DFT results

Crystal; System; Functional; Remark; Out-of-plane electric field in the film (negative if it opposes the polarization) [MV/cm]
(001)-oriented polar orthorhombic Hf₀.₅Zr₀.₅O₂ (space group Pca2_1) between short-circuited (110)-oriented molybdenum electrodes; 8 cation planes thick, ordered alloy, bcc Mo strained to fit the film, abrupt single-domain model, polarization counted from cubic fluorite, with 1/2 O added for each outermost cation at its top interface, polarized away from the top interface; TASK on r²SCAN+rVV10 geometries; not checked against measurements; 0.7
(001)-oriented polar orthorhombic Hf₀.₅Zr₀.₅O₂ (space group Pca2_1) between short-circuited (110)-oriented tungsten electrodes; 8 cation planes thick, ordered alloy, bcc W strained to fit the film, abrupt single-domain model, polarization counted from cubic fluorite, with 1/2 O added for each outermost cation at its top interface, polarized away from the top interface; TASK on r²SCAN+rVV10 geometries; not checked against measurements; 2.2